Simulation summary

Ga₂Mg₅La in Immm / WC / atomic volume: 22.9 Å³/atom
Tl₂O₂ClBr in Pmm2 / MACE-MPA-0+D3(BJ) (machine-learned potential) / atomic volume: 23.3 Å³/atom